| Crystal | Space group | Method | Result |
|---|---|---|---|
| Sr2Au3Al | Pmm2 | r2SCAN | stiffness matrix element C44 14.2 GPa; stiffness matrix element C55 21.1 GPa; stiffness matrix element C66 23.7 GPa |
| Cu4Zn3 | Immm | r2SCAN | stiffness matrix element C11 208 GPa; stiffness matrix element C12 132 GPa; stiffness matrix element C13 75.2 GPa; stiffness matrix element C22 147 GPa; stiffness matrix element C23 135 GPa; stiffness matrix element C33 203 GPa |
| Ba2La2Ge4O13 | C2/c | r2SCAN | stiffness matrix element C44 48.8 GPa; stiffness matrix element C55 31.5 GPa; stiffness matrix element C66 39.2 GPa; stiffness matrix element C15 -13.3 GPa; stiffness matrix element C25 0.6 GPa; stiffness matrix element C35 -4.1 GPa |
| YbMgGe | Pnma | r2SCAN | stiffness matrix element C11 107 GPa; stiffness matrix element C12 28.6 GPa; stiffness matrix element C13 25.6 GPa; stiffness matrix element C22 113 GPa; stiffness matrix element C23 42.2 GPa; stiffness matrix element C33 95.1 GPa |
| Mn3Ni5 | Cmmm | r2SCAN | stiffness matrix element C11 258 GPa; stiffness matrix element C12 131 GPa; stiffness matrix element C13 138 GPa; stiffness matrix element C22 237 GPa; stiffness matrix element C23 123 GPa; stiffness matrix element C33 230 GPa |
| TiCu5Zn4 | P4/mmm | r2SCAN | stiffness matrix element C11 161 GPa; stiffness matrix element C12 114 GPa; stiffness matrix element C13 132 GPa; stiffness matrix element C33 143 GPa; stiffness matrix element C44 101 GPa; stiffness matrix element C66 83.0 GPa |
| Y3Pd2Zn9 | Immm | r2SCAN | stiffness matrix element C11 151 GPa; stiffness matrix element C12 72.7 GPa; stiffness matrix element C13 72.0 GPa; stiffness matrix element C22 130 GPa; stiffness matrix element C23 69.4 GPa; stiffness matrix element C33 148 GPa |
| Co3Ni5 | P2/m | r2SCAN | stiffness matrix element C46 -19.5 GPa |
| Hf3Zn2Ga4 | C2/m | r2SCAN | stiffness matrix element C11 245 GPa; stiffness matrix element C12 81.8 GPa; stiffness matrix element C13 47.8 GPa; stiffness matrix element C22 235 GPa; stiffness matrix element C23 81.6 GPa; stiffness matrix element C33 249 GPa |
| Ca3Ni6Si2 | Im-3m | r2SCAN | stiffness matrix element C11 167 GPa; stiffness matrix element C12 74.8 GPa; stiffness matrix element C44 70.8 GPa |
| Y8PdGa2 | C2/m | r2SCAN | stiffness matrix element C46 5.0 GPa |
| NdCuSi | P63/mmc | r2SCAN | stiffness matrix element C11 186 GPa; stiffness matrix element C12 47.3 GPa; stiffness matrix element C13 71.6 GPa; stiffness matrix element C33 111 GPa; stiffness matrix element C44 55.1 GPa |
| Ba2InTiS5 | Cmc21 | r2SCAN+rVV10 | stiffness matrix element C44 25.9 GPa; stiffness matrix element C55 35.9 GPa; stiffness matrix element C66 31.6 GPa |
| YZnAl | P63/mmc | r2SCAN | stiffness matrix element C11 174 GPa; stiffness matrix element C12 36.5 GPa; stiffness matrix element C13 45.5 GPa; stiffness matrix element C33 96.6 GPa; stiffness matrix element C44 69.1 GPa |
| hexagonal FeInO3 | P63/mmc | r2SCAN+U | stiffness matrix element C11 288 GPa; stiffness matrix element C12 168 GPa; stiffness matrix element C13 125 GPa; stiffness matrix element C33 282 GPa; stiffness matrix element C44 85.7 GPa |
| Ba2Co(SeO3)2Cl2 | Pnnm | r2SCAN+U | stiffness matrix element C11 82.5 GPa; stiffness matrix element C12 42.9 GPa; stiffness matrix element C13 32.2 GPa; stiffness matrix element C22 64.2 GPa; stiffness matrix element C23 41.5 GPa; stiffness matrix element C33 117 GPa |
| FeAl3 | Cmcm | r2SCAN | stiffness matrix element C44 78.6 GPa; stiffness matrix element C55 70.5 GPa; stiffness matrix element C66 59.8 GPa |
| Ba2Fe2O5 | C2/c | r2SCAN+U | stiffness matrix element C11 132 GPa; stiffness matrix element C12 64.3 GPa; stiffness matrix element C13 70.0 GPa; stiffness matrix element C22 104 GPa; stiffness matrix element C23 44.6 GPa; stiffness matrix element C33 128 GPa |
| YTiIrO6 | C2/c | r2SCAN | stiffness matrix element C46 19.8 GPa |
| Ca2RhCuGa | Imm2 | r2SCAN | stiffness matrix element C11 126 GPa; stiffness matrix element C12 41.8 GPa; stiffness matrix element C13 59.8 GPa; stiffness matrix element C22 88.9 GPa; stiffness matrix element C23 35.4 GPa; stiffness matrix element C33 122 GPa |
| Mn5Nb(PO4)6 | P1 | r2SCAN+U | stiffness matrix element C11 192 GPa; stiffness matrix element C12 103 GPa; stiffness matrix element C13 86.5 GPa; stiffness matrix element C22 184 GPa; stiffness matrix element C23 80.0 GPa; stiffness matrix element C33 166 GPa |
| LaPd7As2 | I4/mmm | r2SCAN | stiffness matrix element C11 178 GPa; stiffness matrix element C12 119 GPa; stiffness matrix element C13 103 GPa; stiffness matrix element C33 192 GPa; stiffness matrix element C44 36.4 GPa; stiffness matrix element C66 26.0 GPa |
| TiMnRh6 | P4/mmm | r2SCAN | stiffness matrix element C11 425 GPa; stiffness matrix element C12 92.5 GPa; stiffness matrix element C13 180 GPa; stiffness matrix element C33 345 GPa; stiffness matrix element C44 165 GPa; stiffness matrix element C66 83.1 GPa |
| ZrSnSe3 | Pnma | r2SCAN+rVV10 | stiffness matrix element C11 36.9 GPa; stiffness matrix element C12 19.9 GPa; stiffness matrix element C13 19.2 GPa; stiffness matrix element C22 92.3 GPa; stiffness matrix element C23 13.6 GPa; stiffness matrix element C33 36.4 GPa |